tetragonal Al2CuNi [No. 123]; DFT-PBE; mean density of states in a window of roughly ±0.2 eV centred on EF 0.238 states/eV per atom; Fermi velocity averaged over the Fermi surface 8.978 10⁵ m/s
hexagonal PbBiO2 [No. 194]; DFT (LDA); mean density of states in a window of roughly ±0.2 eV centred on EF 0.486 states/eV per atom
tetragonal PdPr2O4 [No. 139]; DFT-PBEsol (remark: doubtful: the cells may be in different spin or electronic states, so their differences needn't come from the stated change); mean density of states in a window of roughly ±0.2 eV centred on EF 3.817 states/eV per atom
orthorhombic Al4NiPt2Ir [No. 25]; DFT (LDA); mean density of states in a window of roughly ±0.2 eV centred on EF 0.331 states/eV per atom
GaSb3SeTe5 [Imm2], +2% uniaxial strain along [010]; DFT-r2SCAN; mean density of states in a window of roughly ±0.2 eV centred on EF 0.445 states/eV per atom
Au7Zn [P2/m], +1.5% uniaxial strain along [010], other dimensions held; DFT-PBE; mean density of states in a window of roughly ±0.2 eV centred on EF 0.295 states/eV per atom
rhombohedral Ta3Hf2C5 [No. 166], under uniaxial strain of +1% in the [1-100] direction, other dimensions fixed; DFT-PBEsol; mean density of states in a window of roughly ±0.2 eV centred on EF 0.257 states/eV per atom; strain energy Es 1.768 meV atom⁻¹; stress along the uniaxial loading direction (positive for tension) 5.718 GPa
trigonal Sn2InCu [No. 164]; rev-vdW-DF2; mean density of states in a window of roughly ±0.2 eV centred on EF 0.362 states/eV per atom; Fermi velocity averaged over the Fermi surface 9.274 10⁵ m/s
AuTe2Cl [Cmcm]; WC (remark: doubtful); mean density of states in a window of roughly ±0.2 eV centred on EF 0.106 states/eV per atom
rhombohedral Ga2NP [No. 160], at p = 6 GPa; DFT (LDA); mean density of states in a window of roughly ±0.2 eV centred on EF 0.075 states/eV per atom
alpha-elemental iron; DFT-r2SCAN; mean density of states in a window of roughly ±0.2 eV centred on EF 0.751 states/eV per atom; Fermi velocity averaged over the Fermi surface 4.377 10⁵ m/s; spin polarization near the Fermi level -67.57 %; largest atomic spin magnetic moment 2.673 Bohr magnetons; vs observed: ordered moment 2.18 μB (for Fe, net of 3d and 4s parts, neutron diffraction)
trigonal NbTaP2 [No. 156]; DFT-r2SCAN (remark: doubtful); mean density of states in a window of roughly ±0.2 eV centred on EF 0.411 states/eV per atom